Calculated properties

We ran r2SCAN on Ta6Hf2N9 in Amm2 and found that its density is 12.50 g/cm³, its energy above competing phases is 140 meV/atom, its cohesive energy is 7.45 eV/atom and its states at Fermi level is 0.20 per eV per atom.